When KTlInNbTe4 in I222, orthorhombic is calculated with hybrid DFT (HSE06), the calculated E_gap is 1.52 eV. When Li2HgSiSe4 in I-42m is calculated with PBEsol+D3(BJ), the calculated E_gap is 1.41 eV. We ran hybrid DFT (HSE06) on the Li-Ti-Ir-Sn compound LiTiIrSn in F-43m, cubic (same cell size and shape as LiHfIrSn) and found that its calculated E_gap is 1.68 eV. When ordered GaSb0.5As0.5 in Cm, monoclinic is calculated with hybrid DFT (HSE06), the calculated E_gap is 0.66 eV. In experiments on GaSb0.5As0.5 (alloy, F-43m), the band gap is 0.81 eV. When silyl rubidium in P2_1/m, monoclinic is calculated with HISS, the calculated E_gap is 3.08 eV. When the Fe-Pb compound FePb in P6/mmm, hexagonal is calculated with HISS, the calculated E_gap is 0.00 eV. We ran hybrid DFT (HSE06) on ordered Ga0.6In0.4P0.8Sb0.2 in Cm, monoclinic and found that its calculated E_gap is 1.38 eV. We ran hybrid DFT (HSE06) on MgZn5S4Te2 in P3m1 and found that its calculated E_gap is 1.22 eV. When CsRbCd2As2 in P-3m1 is calculated with DFT (LDA), the calculated E_gap is 0.00 eV. We ran vdW-DF3-opt2 on Rb2SF4Br2 in I4/mmm, tetragonal (same cell size and shape as Rb2SeF4Br2) and found that its calculated E_gap is 1.44 eV. We ran PBEsol+DMFT on inverse Heusler Fe2CoSi in F-43m, cubic (-0.75% (001) biaxial strain) and found that its calculated E_gap is 0.00 eV. We ran hybrid DFT (HSE06) on Cs6OS2 in P-3m1, trigonal and found that its calculated E_gap is 3.04 eV.